Task: estimate the r2SCAN result for Hf13C8P3S3 (0001) (P3m1, no. 156).
Answer: surface energy 0.04 J m-2

Task: estimate the r2SCAN result for Co2Ir3 (P63/mmc, no. 194).
Answer: net magnetization 0.00 μ_B/atom

Task: estimate the PBEsol result for LuTiNb26V26C54 (P-3m1).
Answer: volume per atom 10.0 Å^3/atom

Q: What does r2SCAN+rVV10 give for NdOI (P4/nmm, no. 129) (face: (0 0 1))?
A: The A({001})/A_total from the Wulff construction is 74 %.

Task: estimate the HSE06 result for K2PdS (P3121, no. 152).
Answer: volume per atom 27.1 Å^3/atom

Task: estimate the r2SCAN result for NaSr2(SO4)(SeO4)(OH) (P3121, no. 152).
Answer: ⟨γ⟩_Wulff 0.40 J m-2, Wulff area ratio A_{hkl}/A_total for the dominant form 46 %, equilibrium morphology flatness 1, elongation of the Wulff polyhedron 2.06, particle sphericity from the Wulff construction 0.87 and nanoparticle formation energy (size 5 nm) -1.924 eV per atom

Q: What does r2SCAN+rVV10 give for HgCd7Te8 (F-43m)?
A: The compression modulus is 43 GPa.

Task: estimate the r2SCAN result for CoHfN2 (P3m1, no. 156).
Answer: maximum on-site magnetic moment 2.10 μ_B, volume magnetization μ_0M 0.00 T, spin polarization ratio at the Fermi energy (absolute value) 0.00 % and min(E_non-FM) − E_FM -37 meV per magnetic atom

Task: estimate the r2SCAN result for ThScSi3Cl (Cmcm, no. 63).
Answer: ΔH_f -0.90 eV per atom

Task: estimate the r2SCAN result for PbCu4Au3O12 (Im-3).
Answer: ΔH_f -0.50 eV per atom

Task: estimate the r2SCAN result for TiGeO4 (P2/c).
Answer: compression modulus 248 GPa

Task: estimate the r2SCAN+rVV10 result for Ca3SnTe4 (310) (Pm-3m, no. 221).
Answer: surface energy 0.55 J m-2